When orthorhombic Cd$_6$S$_5$Se (C222, no. 21) is calculated with HSE, the calculated maximum bandgap in the neighbourhood of the Fermi energy is 2.003 eV and the calculated occupied-unoccupied gap is 2.003 eV.

We ran optB88-vdW on monoclinic TaNb$_2$Se$_6$H$_3$ (Cm, no. 8) and found that its calculated VBM–CBM gap is 1.49 eV.

When a sheet of CaOBr (C2/m) (3 layers) is calculated with HSE06+D3, the electron affinity χ is 3.47 eV.

When hexagonal titanium aluminum nitride Ti$_4$AlN$_3$ (P6$_3$/mmc, no. 194) is calculated with MS1 (remark: doubtful: it includes the strain energy of another functional's geometry), the formation energy per atom is -1.51 eV/atom.

When the (11-20) surface of Ti2InS (R3m) (10.0 Å film) is calculated with GGA-PBEsol, the average nearest-neighbor distance is 2.437 angstrom, the film thickness (nucleus to nucleus) is 9.097 angstrom and the shortest interatomic contact is 2.278 angstrom.

We ran AM05 on a neutral missing ruthenium atom ($\mathrm{v_{Ru}}$) (site 2 of 2) in rhombohedral bismuth ruthenium aluminum oxide BiRu$_2$AlO$_6$ (R3, no. 146) (vs. pure elements, 40 atoms/cell) (remark: doubtful: it includes the strain energy of another functional's geometry) and found that its formation enthalpy is -1.47 eV.

When As substituting for Se in MgCd2S2Se (Imm2) (1 in 5) is calculated with r²SCAN+D3(BJ)-ATM, the net spin magnetization integrated over the cell is 1 μB and the maximum atom-resolved spin moment is 0.371 μB.

We ran GAM on trigonal Mg$_2$Al$_2$Se$_3$Te$_2$ (P-3m1, no. 164) (remark: doubtful: it includes the strain energy of another functional's geometry) and found that its formation energy per atom is -0.35 eV/atom.

We ran PBEsol+DMFT on the (10-10) surface of WCoGe (P-62m) (5.2 Å film) and found that its highest long-lived on-site d-electron moment in the paramagnetic (PM) phase is 0.813 μB, its maximum instantaneous local moment of a d shell is 1.569 μB and its m*/m$_{band}$ is 1.863.

When a (11-20)-oriented hexagonal hafnium zirconium boride HfZrB$_4$ surface (P6/mmm, no. 191) (6.3 Å thick film) is calculated with r²SCAN+SOC (remark: doubtful: it includes the strain energy of another functional's geometry), the surface formation energy is 3.61 J m-2.

When a neutral Te vacancy in CsCrTe2 (R-3m) (28-atom cell, from the pure elements) is calculated with r²SCAN, the formation enthalpy is 2.21 eV.

When a (110)-oriented monoclinic Mn-Co-Pd compound MnCo$_4$Pd surface (P2/m, no. 10) (8.9 Å thick film) is calculated with r²SCAN, the work function is 4.33 eV.

We ran BEEF-vdW on monoclinic Pd-Ni-Sn compound PdNiSn$_4$ (P2$_1$/c, no. 14) (remark: doubtful: it includes the strain energy of another functional's geometry) and found that its formation energy per atom is -0.13 eV/atom.

We ran r²SCAN on trigonal Mg-Pd-In compound Mg$_3$Pd$_4$In$_2$ (P-3m1, no. 164) and found that its length of lattice vector a is 4.527 angstrom and its c lattice constant is 8.618 angstrom.

We ran BEEF-vdW on a (11-20) film of Sr2AsI (about 9 Å thick (on the ordered crystal's own axes), with P for the outermost As) and found that its calculated lowest direct band-gap energy E$_{dir}$ is 0.972 eV.

We ran HSE on a sheet of InAsS3 and found that its ionization potential (IP) is 6.16 eV.